DFT results

Compound, Symmetry, Theory, Mean distance from Zr to its 5 nearest neighbours [Å]
HfZrSn2O8, Pmm2, r2SCAN, 2.037